{"formula": "attack of F⁻(aq) that cleaves the Al–O linkage in Al(OH)2(H2O)–OSi(OH)3 (a molecular model of aluminum silicate)", "case": "3 additional explicit water molecules, 1 M etchant, pathway in which the metal first binds the incoming group", "xc": "r2SCAN-D4/SMD//B3LYP-D4", "remark": "this method missed its lab check; includes the metal's uptake of water; the metal may hold too few waters; forms with a further bridge, which can be much lower, were left out", "complexation free energy at 25 °C (reactant complex minus separated reactants) [kJ/mol]": -28.9, "ΔG‡(TS1) vs. separated reactants (Al–F formation, 25 °C) [kJ/mol]": 4.4, "Gibbs energy change at 25 °C from the separated reactants to the first intermediate (bond uncleaved, metal bearing a new group other than water) [kJ/mol]": -61.4, "free energy at 25 °C of the second activated complex (2 hydrogen transfers) relative to the sum of the individual reactant free energies [kJ/mol]": -7.8, "ΔG(IM2) relative to isolated reactants (bond unbroken, new metal-bound group other than H₂O, T = 25 °C) [kJ/mol]": -21.5, "relative Gibbs energy of the post-reaction complex (25 °C, separated reactants as zero) [kJ/mol]": -41.8}
{"formula": "aluminum–oxygen bond rupture by the combined action of HF and H3O⁺ in water for the Al(OH)2(H2O)–OSi(OH)3 cluster representing aluminum silicate", "case": "3 additional explicit water molecules, 1 M preassociated etchant, incoming ligand binds to the metal first", "xc": "PBE0-D3(BJ)/SMD//B3LYP-D4", "remark": "this method missed its lab check; includes the metal's uptake of water; the metal may hold too few waters; forms with a further bridge, which can be much lower, were left out", "complexation free energy at 25 °C (reactant complex minus separated reactants) [kJ/mol]": -46.5, "free energy of TS1 (Al–F formation with H transfer) relative to the isolated reactants at 25 °C [kJ/mol]": -9.3, "Gibbs energy change at 25 °C from the separated reactants to the first intermediate (bond uncleaved, metal bearing a new group other than water) [kJ/mol]": -86.9, "free energy at 25 °C of the second activated complex (2 hydrogen transfers) relative to the sum of the individual reactant free energies [kJ/mol]": -51.4, "ΔG(IM2) relative to isolated reactants (bond unbroken, new metal-bound group other than H₂O, T = 25 °C) [kJ/mol]": -56.5, "TS3 free energy vs. free reactants (Al-O bond rupture, 25 °C) [kJ/mol]": -23.4}
{"formula": "aqueous acid attack by H3O⁺ on cluster-modeled In2O3 (In(OH)F(H2O)-OIn(OH)2(H2O)) with hydrolytic In-O bond rupture", "case": "hydrolysis in 1 M etchant with 3 extra explicit solvent waters", "xc": "PBE0-D3(BJ)/SMD//B3LYP-D4", "remark": "this method missed its lab check; includes the metal's uptake of water; the metal may hold too few waters; forms with a further bridge, which can be much lower, were left out", "complexation free energy at 25 °C (reactant complex minus separated reactants) [kJ/mol]": -71.1, "relative Gibbs free energy of the In–O cleavage TS at 25 °C (separated reactants = 0) [kJ/mol]": -23.0, "relative Gibbs energy of the post-reaction complex (25 °C, separated reactants as zero) [kJ/mol]": -45.3}
{"formula": "splitting of Si(CH3)2(OH)–CH3 (a cluster mimicking low-k organosilica) at the Si–C bond by OH⁻ under aqueous conditions", "case": "adduct-free direct pathway, 1 M etchant, 3 added explicit waters", "xc": "ωB97M-V/C-PCM//B3LYP-D4", "remark": "this method missed its lab check", "complexation free energy at 25 °C (reactant complex minus separated reactants) [kJ/mol]": 3.0, "Gibbs energy of the transition state relative to the separated reactants (Si-O forms, Si-C breaks and H transfer, 25 °C) [kJ/mol]": 147.9, "relative Gibbs energy of the post-reaction complex (25 °C, separated reactants as zero) [kJ/mol]": -88.1}
{"formula": "aqueous acid attack by H3O⁺ on cluster-modeled SiCN (Si(CH3)(NH2)2-NHSiH3) with hydrolytic Si-N bond rupture", "case": "associative pathway, 3 additional explicit waters, etchant concentration 1 mol/L", "xc": "PBE0-D3(BJ)/SMD//B3LYP-D4", "remark": "this method missed its lab check", "complexation free energy at 25 °C (reactant complex minus separated reactants) [kJ/mol]": -27.8, "ΔG‡(TS1) vs. separated reactants (Si–O formation, 25 °C) [kJ/mol]": -4.7, "Gibbs free energy at 25 °C of adduct intermediate Int1 referenced to the infinitely separated reactants [kJ/mol]": -19.1, "Gibbs free energy of the second intermediate (adduct) relative to the separated reactants at 25 °C [kJ/mol]": -11.0, "free energy of the third activated complex (H transfer) relative to the sum of the individual reactant free energies at 25 °C [kJ/mol]": -3.8, "free energy of adduct intermediate IM3 with respect to the isolated reactants at 25 °C [kJ/mol]": -48.4}
{"formula": "aqueous cleavage of the Si-H bond of Si(OH)-H on an edge of a ten-atom cage cut from silicon and capped with H, as on a (100) face (a cluster model of silicon) by OH⁻", "case": "associative pathway, 3 additional explicit waters, etchant concentration 1 mol/L", "xc": "ωB97M-V/C-PCM//B3LYP-D4", "remark": "this method missed its lab check", "complexation free energy at 25 °C (reactant complex minus separated reactants) [kJ/mol]": -20.8, "ΔG‡(TS1) vs. separated reactants (Si–O formation, 25 °C) [kJ/mol]": 38.7, "free energy ΔG of the reaction intermediate referenced to infinitely separated reactants (adduct, 25 °C) [kJ/mol]": -2.2, "ΔG(TS2) vs. separated reactants (Si-H breaks, 2 H transfers, 25 °C) [kJ/mol]": 34.1, "relative Gibbs energy of the post-reaction complex (25 °C, separated reactants as zero) [kJ/mol]": -92.5}
{"formula": "OH⁻ attack on Si(OSiH3)2(SiH3)–H (molecular model of native silicon oxide) in water with rupture of the Si–H bond", "case": "associative pathway, 3 additional explicit waters, etchant concentration 1 mol/L", "xc": "LC-ωPBE-D3(BJ)/SMD//B3LYP-D4", "remark": "this method missed its lab check", "complexation free energy at 25 °C (reactant complex minus separated reactants) [kJ/mol]": 39.3, "free energy of TS1 (Si–O formation with H transfer) relative to the isolated reactants at 25 °C [kJ/mol]": 43.1, "free energy ΔG of the reaction intermediate referenced to infinitely separated reactants (adduct, 25 °C) [kJ/mol]": 0.8, "ΔG(TS2) vs. separated reactants (Si-H breaks, 2 H transfers, 25 °C) [kJ/mol]": 36.5, "relative Gibbs energy of the post-reaction complex (25 °C, separated reactants as zero) [kJ/mol]": -105.0}
{"formula": "the aqueous cleavage of the Si-C bond of Si(OH)3-CH(SiH3)2 (a cluster model of SiC or SiCO) by acid hydrolysis with H3O⁺", "case": "3 further explicit waters, etchant at 1 mol/L, dissociative path", "xc": "PBE0-D3(BJ)/SMD//B3LYP-D4", "remark": "this method missed its lab check; probably too high, as the hydronium must stay beside the bond", "complexation free energy at 25 °C (reactant complex minus separated reactants) [kJ/mol]": 21.6, "G_rel of the first TS (H transfer) at 25 °C, referenced to the free reactants [kJ/mol]": 167.4, "relative Gibbs free energy of Int1 (bond unbroken, 25 °C, separated reactants = 0) [kJ/mol]": 149.6, "Gibbs energy of the second transition state relative to the separated reactants (Si-C breaks, 25 °C) [kJ/mol]": 158.2, "G_rel of Int2 (bond cleaved without replacement, T = 25 °C, isolated reactants as zero) [kJ/mol]": 118.0, "relative Gibbs energy of the post-reaction complex (25 °C, separated reactants as zero) [kJ/mol]": -40.6}